Calculated properties

Ca3Ni2Zn4 (C2/m); r²SCAN; colour CIELAB (L*) 83; colour CIELAB (a*) 0.00; colour CIELAB (b*) 4; colour CIELAB (C*) 4
intermetallic PrAu3Al7 (R-3c, no. 167); r²SCAN; colour CIELAB (L*) 81; colour CIELAB (a*) 0.00; colour CIELAB (b*) 2; colour CIELAB (C*) 2